DFT-r2SCAN gives ordered ZnSe$_{0.25}$Te$_{0.75}$ (No. 65) a theoretical E$_{gap}$ of 0.00 eV. GFN1-xTB (tight binding) gives alpha-Si$_3$N$_4$ (No. 159) ([0001]–[11$\bar{2}$0] shear strain: +1.8%) a strain-induced change in total energy of 0.951 meV/atom and a shear stress component of 1.479 GPa. DFT-r2SCAN predicts that Sn$_4$Si$_9$C (No. 8) has a shortest C–neighbor distance in the first coordination shell of 1.930 angstrom and a maximum first-shell bond length around carbon of 2.176 angstrom. DFT-PBEsol predicts that Ag$_2$ZnF$_4$ (No. 139) has an atomic volume of 13.7 Å^3/atom. HSE06+D3(BJ) gives Sb2PTe3 (Cm) (+0.5% uniaxial strain along [001]) a theoretical E$_{gap}$ of 0.00 eV. LDA (VWN) gives ScZrBi (No. 129) an electronic density of states near the Fermi level (within about 0.2 eV) of 0.931 states/eV per atom. DFT-HSE06 gives Sr$_2$LuSbO$_6$ (No. 12) a theoretical E$_{gap}$ of 5.45 eV. DFT-PBEsol predicts that V$_6$MnCo (No. 65) (+1.5% (010) biaxial strain) has an atomic volume of 12.2 Å^3/atom.